UAl₂Si₂ [Cmmm, No. 65], (0 1 0) surface plane by RPBE -> adsorption energy of Cl by RPBE -1.05 eV, adsorption energy of OH by RPBE -0.84 eV
LaPdSb₂ [P4/nmm, No. 129] by r2SCAN meta-GGA -> volume 26.0 Å³ per atom
H|Ge1Si2|H at +1.5% strain with 15×10¹² electrons per cm² by VASP (PBE, rigid bands) -> Stark shift of the gap 86 meV, gate voltage 1.94 V, capacitance-equivalent thickness 1.71 nm
Sr3Pd2As3 [Cmcm] by r2SCAN meta-GGA -> density 5.91 g/cm³, energy above competing phases 28 meV/atom, cohesive energy 3.88 eV/atom, states at Fermi level 0.29 per eV per atom